DFT results

According to PET-MAD-S 1.6 (machine-learned potential), SnPb₃C₂Ge₂ in R3m, rhombohedral (remark: doubtful: the cell and its end members may not have kept one structure) has an energy relative to the composition-weighted average of Pb₂CGe and Sn₂CGe in their R3m forms of 40.14 meV atom⁻¹.